Computed values

DFT-r2SCAN run on amorphous multicomponent oxide with In, Ga and Zn cations in a mole ratio of 1:2:1, O atom (neighbours Ga at 1.87 Å (which has 5 O), Ga at 1.88 Å (3 O), In at 2.08 Å (5 O); 2.57 Å from the defect) at an O vacancy (charge 0; the missing O was bonded to 1 In and 2 Ga; nearest metals Ga at 1.6 Å, Ga at 1.6 Å, In at 2.9 Å, Ga at 3.1 Å and Zn at 3.1 Å) (remark: such values missed their lab check; a learned potential made the glass) finished: C_Q (e²qQ/h) of ¹⁷O = 4.16 MHz, quadrupole asymmetry parameter η = 0.21
HSE06 on r2SCAN geometries run on amorphous multicomponent oxide with In, Ga and Zn cations in a mole ratio of 4:1:1, O atom (neighbours In at 2.07 Å (which has 5 O), In at 2.14 Å (4 O), In at 2.20 Å (6 O); 2.36 Å from the defect) at an O vacancy (charge +2; the missing O was bonded to 4 In; nearest metals In at 2.2 Å, In at 2.5 Å, In at 2.5 Å, In at 2.6 Å and In at 3.1 Å) (remark: such values missed their lab check; a learned potential made the glass) finished: C_Q (e²qQ/h) of ¹⁷O = 3.82 MHz, quadrupole asymmetry parameter η = 0.58
HSE06 on r2SCAN geometries run on a-GaZnO (Ga:Zn = 2:1), O atom (bonded to 1 Ga and 2 Zn; 3.01 Å from the defect) at an O vacancy with one H 2.0 Å away (charge -1; as H on metal; the missing O was bonded to 2 Ga and 2 Zn; the metals nearest to the vacant site are Ga at 1.5 Å, Zn at 1.6 Å, Ga at 2.0 Å, Zn at 2.7 Å and Zn at 2.8 Å) (remark: such values missed their lab check; a learned potential made the glass; metals trap two of the electrons) finished: C_Q (e²qQ/h) of ¹⁷O = 5.88 MHz
HSE06 on r2SCAN geometries run on amorphous multicomponent oxide with In, Ga and Zn cations in a mole ratio of 2:1:1, O atom (bonded to 3 In; to 4 In without the defect; 3.29 Å from the defect) at interstitial H (charge +1; as a hydroxyl; nearest metals Zn at 2.6 Å, In at 2.7 Å, In at 3.0 Å, In at 3.0 Å and In at 3.0 Å) (remark: such values missed their lab check; a learned potential made the glass; includes a lasting rearrangement of the glass) finished: C_Q (e²qQ/h) of ¹⁷O = 5.64 MHz